First-principles data

nickel lead fluoride (NiPbF$_{6}$) (R$\bar{3}$) was studied in HSE, where its calculated band gap equals 3.30 eV. the V-In compound V$_{3}$In (Cmmm) was studied in SCAN (remark: doubtful: it includes the strain energy of another functional's geometry), where its energy of formation equals 0.12 eV/atom. Within BEEF-vdW, Al1 In3 P3 Sb1 (R3m) (remark: without LO-TO splitting) is found to have a top optical phonon of 324 cm-1. ordered In0.25Ga0.25Al0.5P (P-42m, tetragonal) (uniaxial strain ∥ [001]: +2.4%, transverse dimensions constant) was studied in TM, where its energy relative to the unstrained cell equals 4.233 meV/atom and its uniaxial stress, positive in tension equals 2.805 GPa. Within r²SCAN, barium nickel silicide (BaNi$_{2}$Si$_{2}$) (C2/m) is found to have an energy of formation of -0.59 eV/atom. cesium potassium selenide (Cs$_{3}$KSe$_{2}$) (P$\bar{4}$m2) was studied in GGA-PBEsol, where its long-wavelength refractive index (mean over directions) equals 1.903. silver mercury lead telluride (Ag$_{2}$HgPbTe$_{4}$) (I$\bar{4}$2m) was studied in N12, where its density of states within about 0.2 eV of the Fermi level equals 0.276 states/eV per atom. Within PET-OMAD-S (machine-learned potential), GaAlAsSb (Pmc21) is found to have a bulk modulus of 56 GPa.